{"compound": "Hf2Ni4ZnGa(10-10)", "space_group": "#164", "system": "10.5 Å thick layer", "method": "HSE06", "remark": "doubtful: it includes the strain energy of another functional's geometry", "surface energy σ [J/m^2]": 2.40}